Simulation summary

According to r²SCAN, the CdCu₂SiTe₂S₂(001) surface (space group C2) (half a plane of Cd termination above Te) has an outer atoms move out from slab middle (Cd) of -0.98 Å.

According to r²SCAN+rVV10 with HSE06 band edges, a Hg-site vacancy in ordered Mg₀.₇₅Hg₀.₂₅Te (space group P4̄3m) has a zero phonon line (electron capture at charge -1) of 0.87 eV, a relaxation energy (electron capture at charge -1) of 0.35 eV, a mean phonon energy (electron capture at charge -1) of 23 meV, a lower bound on the Huang Rhys factor (electron capture at charge -1) of 15.4, a classical barrier to nonradiative capture (electron capture at charge -1) of 0.19 eV and an emission peak if radiative (electron capture at charge -1) of 0.52 eV.

According to r²SCAN, the PtNi₃(010) surface (space group Pmmm) (2 Ni termination above NiPt) has a work function of 4.8 eV.

According to r²SCAN with HSE06 band edges, interstitial O in CsScMo2O8 (space group P-3m1) (in the growth that favours it most) has a formation energy with Fermi level in mid gap of 2.31 eV.

At the r²SCAN level, the (10-11) surface of AgAl3(BO3)4 (space group R32) (ending in O over O and Al) shows a work function of 6.9 eV.

According to r²SCAN with HSE06 band edges, K at the Ba position in barium fluorogermanate (BaGeF₆) (space group R3̄m) (at the defect's most favorable μ limit) (remark: further charges may be stable) has a formation energy with Fermi level in mid gap of -1.28 eV.

At the r²SCAN level, the (11-20) surface of Ba2LaRuO6 (space group R-3) (ending in half a plane of O over O) shows a filled surface states above valence top of 0.24 eV and a tensile surface stress averaged over directions of 0.4 N/m.

According to HSE, Br at the Te position in GaLaTe₂ (space group P2₁/m) (crystallographic site 2e, x/a = 0.7, y/b = 0.25, z/c = 0.42) has a transition level above valence band (+1/0) of 1.52 eV and a transition level below conduction band (+1/0) of 0.00 eV.